Computed values

At the PBE+D3(BJ) level, the (111) surface of cubic argentous oxide (5.4 Å thick film) shows a calculated band gap of 0.71 eV. Experiment gives bulk Ag2O (Pn-3m) a band gap of 1.35 eV (approximate).